First-principles data

When YNi4ZnSn2 in #166 is calculated with r2SCAN (remark: metallic, and in good metals electrons carry most of the heat), the bulk over shear modulus is 2.81, the longitudinal sound speed is 4.59 km/s, the transverse sound speed is 2.25 km/s, the mean sound speed is 2.53 km/s, the Debye temperature is 300 K and the minimum lattice thermal conductivity is 0.80 W/(m K).
We ran r2SCAN on SrNb3O7N in #8 and found that its electron density of states mass is 5.0 m_e, its effective density of conduction states at 300 K is 2.8e+20 per cm³, its distance to the next conduction band is 0.31 eV, its hole mass is 11 m_e, its hole density of states mass is 10 m_e and its effective density of valence states at 300 K is 7.9e+20 per cm³.
We ran r2SCAN+rVV10 on Ga7Se10 in R32 and found that its shear modulus is 21.5 GPa, its Young's modulus is 51.8 GPa, its Poisson ratio is 0.21, its density is 4.98 g/cm³, its hydrostatic bulk modulus is 28.9 GPa and its universal anisotropy index is 0.20.
When Y2MgZr3N6 in #12 is calculated with r2SCAN, the elastic constant (C44) is 156 GPa, the elastic constant (C55) is 148 GPa, the elastic constant (C66) is 146 GPa, the elastic constant (C15) is 4.6 GPa, the elastic constant (C25) is 0.6 GPa and the elastic constant (C35) is 1.5 GPa.
We ran r2SCAN on Ti8ON3 in #12 and found that its field gradient Vzz (O) is -0.74 ×10²¹ V/m², its field gradient's asymmetry (O) is 0.07, its quadrupole coupling size (O) is 0.461 MHz and its highest NQR line (O) is 0.138 MHz.
When TiVMoAl in F-43m is calculated with r2SCAN, the mean Bader charge (Ti) is 1.09 e, the mean Bader charge (V) is 0.43 e, the mean Bader charge (Mo) is -1.26 e and the mean Bader charge (Al) is -0.26 e.
We ran r2SCAN+rVV10 on Li3Ce3HfSe8 in #166 and found that its energy above hull is 36 meV/atom, its cohesive energy is 4.91 eV/atom, its density is 5.42 g/cm³ and its formation energy with spin-orbit coupling is -1.824 eV/atom.
We ran HSE06 on KScS2 in #194 and found that its calculated band gap is 2.85 eV.
When HoHP4O12 in #14 is calculated with r2SCAN shifted to the HSE06 gap, the refractive index at long wavelengths is 1.58, the electronic permittivity is 2.50, the refractive index at 589 nm is 1.59, the birefringence at long wavelengths is 0.012, the birefringence at 589 nm is 0.013 and the Abbe number is 82.
We ran r2SCAN on Ba4CeZr3O12 in #229 and found that its field gradient Vzz (Ba) is 3.28 ×10²¹ V/m², its field gradient's asymmetry (Ba) is 0.00, its quadrupole coupling size (Ba) is 18.7 MHz, its highest NQR line (Ba) is 9.36 MHz, its field gradient Vzz (Ce) is 0.00 ×10²¹ V/m² and its field gradient Vzz (Zr) is -5.70 ×10²¹ V/m².
We ran r2SCAN+U on orthorhombic gadolinium manganite and found that its net magnetic moment is 0.60 μB per atom.
We ran r2SCAN on Sc5CoCu4 in #123 and found that its plasma frequency is 4.31 eV, its rms Fermi velocity is 4.48 ×10⁵ m/s, its resistivity times mean free path is 12.7 ×10⁻¹⁶ Ω m², its lowest plasma frequency is 2.44 eV, its highest plasma frequency is 4.99 eV and its resistivity times mean free path along best axis is 9.69 ×10⁻¹⁶ Ω m².